1. FeCu2Al4(101) slab [I4/mmm, tetragonal], 3.8-Å-thick slab: DFT-PBEsol work function 4.5 eV
2. ordered Cd0.75Zn0.25S0.5Te0.5 [P3m1, trigonal], neutral Cd-on-Te antisite (Cd_Te) (next to 4 Cd), periodic cell with 32 atoms: DFT-HSE06 calculated maximum gap around the Fermi energy 0.720 eV, calculated HOMO-LUMO gap 0.126 eV
3. wolframite-type indium orthotantalate, Zn replacing Ta (Zn_Ta), 1-in-4 replacement: GAM total spin magnetic moment of the cell 3 μB, maximum local spin moment 0.699 μB
4. RhIn2(111) slab [Fm-3m, cubic], 7.2-Å-thick slab: DFT-HSE06 (remark: doubtful: it includes the strain energy of another functional's geometry) surface energy per unit area 0.9 J/m2
5. MgSc4Ir2Cu [R-3m, rhombohedral], neutral Cu vacancy (V_Cu), vs. pure elements, 32 atoms/cell: DFT-HSE06 (remark: doubtful: it includes the strain energy of another functional's geometry) energy of formation 0.6 eV
6. Sr2RuGa6 [P-3, trigonal], Hg replacing Ga (Hg_Ga), 1-in-18 replacement: r²SCAN+SOC electronic density of states near the Fermi level (within about 0.4 eV) 0.423 states/eV per atom
7. InBiTe(010) slab [Pnma, orthorhombic], 4.4-Å-thick slab: DFT-r2SCAN average nearest-neighbor distance ⟨dNN⟩ 2.809 Å, film thickness measured between the outermost atomic centers 2.780 Å, minimum distance between any two atoms 2.782 Å
8. Cs2SnBr2Cl2I2 [Fmmm, orthorhombic]: rSCAN effective mass of electrons 0.46 mₑ
9. CoPt4Ni3Si8 [Pm, monoclinic]: DFT-r2SCAN electronic density of states near the Fermi level (within about 0.4 eV) 0.242 states/eV per atom
10. Ta2WC3(001) slab [I4/mmm, tetragonal], 13.2-Å-thick slab: DFT-HSE06 (remark: doubtful: it includes the strain energy of another functional's geometry) surface energy per unit area 1.4 J/m2
11. TiTcCoSn [F-43m, cubic]: MACE-MPA-0 (machine-learned potential) Voigt–Reuss–Hill shear modulus 85.66 GPa, Young's modulus E in the Hill approximation 223.5 GPa, C11 290.4 GPa, C12 140.5 GPa, C44 93.65 GPa, Poisson's ratio (Hill) 0.304
12. Ti2NiAl [P4/mmm, tetragonal], neutral H interstitial (H_i), periodic cell with 32 atoms: DFT-PBEsol electronic density of states near the Fermi level (within about 0.4 eV) 1.010 states/eV per atom
13. FePt2(001) slab [I41/amd, tetragonal], 17.2-Å-thick slab: HISS net magnetic moment μ 1.3 Bohr magnetons per atom
14. Ti7Cu3Al4 [P4mm]: DFT-PBEsol enthalpy of formation -0.3 eV atom⁻¹
15. Cd2Ge2PAs3 [C2]: DFT-PBEsol average volume per atom 24 A^3/atom
16. Mo2WMn6Si3 [C2/m, monoclinic]: BEEF-vdW average volume per atom 12 A^3/atom